First-principles data

r2SCAN meta-GGA gives AlTeO$_3$F (P2$_1$/c) a density of states effective mass for electrons of 5.1 mₑ, a N$_C$ (300 K) of 2.9e+20 per cm³, a gap to the next-higher conduction band of 0.00 eV, an effective mass of a hole (m*$_h$) of 1.8 mₑ, a m*$_{DOS}$,h of 3.4 mₑ and an effective DOS N$_v$ (T = 300 K) of 1.5e+20 per cm³. r2SCAN meta-GGA predicts that NbSc$_5$ (Cmmm) has a volume of 23 Å^3/atom. r2SCAN meta-GGA gives CuSrBaSi$_3$ (Fmmm) a shear modulus of 48.3 GPa, a Young's modulus (Y) of 115 GPa, a Poisson ratio of 0.19, a mass density of 4.30 g/cm³, a bulk modulus of elasticity of 62.2 GPa and a universal elastic anisotropy index of 0.29. r2SCAN meta-GGA predicts that MgY$_2$S$_4$ (Pnma) has a mean Bader atomic volume of yttrium of 14.7 Å³, a mean Bader atomic volume of magnesium of 6.3 Å³ and a mean Bader atomic volume of sulfur of 34.3 Å³. r2SCAN meta-GGA predicts that Rh$_2$HfSr (P4/mmm) has a spectral reflectance R(λ) at 450 nm of 40 %, a spectral reflectance R(λ) at 550 nm of 45 %, a spectral reflectance R(λ) at 633 nm of 51 % and a spectral reflectance R(λ) at 650 nm of 52 %. r2SCAN meta-GGA predicts that LaP5 (P21/m) has a bulk modulus of 49 GPa. r2SCAN meta-GGA gives NiMn$_3$ (P6$_3$/mmc) (remark: metallic, and in good metals electrons carry most of the heat) a K/G of 1.74, a longitudinal wave velocity of 5.30 km/s, a sound velocity v$_T$ (shear mode) of 3.02 km/s, a mean sound speed of 3.36 km/s, a T$_D$ of 426 K and a minimum lattice thermal conductivity of 1.1 W/m·K. r2SCAN meta-GGA gives Y6Mg5Ga (Cmmm) a volume-normalized absorption cross section of a small nanosphere in water (400–700 nm) of 18 μm²/μm³ and a volume-normalized absorption cross section of a small nanosphere in water (700–1350 nm) of 6.0 μm²/μm³.